DFT results

We ran DFT (LDA) on the neutral point defect V_{Si} (next to 2 Ge and 2 Si) in ordered Si0.5Ge0.5 in Cm (36-site supercell, μ_Ge at the Ge-rich limit) (remark: doubtful: it includes the strain energy of another functional's geometry) and found that its E_f is 3.40 eV.
We ran DFT-PBEsol on the neutral point defect Ga_{Al} in ordered In0.5GaAl0.5O3 in R3 (40-atom supercell, referenced to the pure elements) and found that its E_f is 2.92 eV.
When a neutral Al interstitial in AlSb in F-43m (54-atom cell, Sb-rich) is calculated with SevenNet-0 (machine-learned potential), the E_f is 1.71 eV.
When the neutral point defect V_{O} (next to 1 Ge, 1 O, 1 Si and 1 Sn) in ordered Sn0.25Ge0.25Si0.5O2 in Cmm2 (24-atom supercell, referenced to the pure elements) is calculated with DFT (LDA) (remark: doubtful: it includes the strain energy of another functional's geometry), the E_f is 4.22 eV.